Computed values

[RPBE-D3//r2SCAN+rVV10] HfI4(ads) on a-SiO2, Si-CH3 site density 4.1 /nm², molecularly adsorbed at 0.69 per nm² (remark: not checked against measurements; one small patch, and a learned potential made the glass; at best metastable, as a reacted form is lower in r2SCAN+rVV10): Ead (negative values indicate attraction to the surface) = -0.62 eV